Simulation summary

According to ωB97X-D3(BJ), gaseous ZrCpBr⁺ (doublet, cation of: bromo(cyclopentadienyl)zirconium) has a shortest Zr-C distance (center to ligand) of 2.360 Å, a longest Zr-C distance (center to ligand) of 2.475 Å, a Zr-Br distance of 2.473 Å and a Br-Zr-Cp angle of 169 degrees.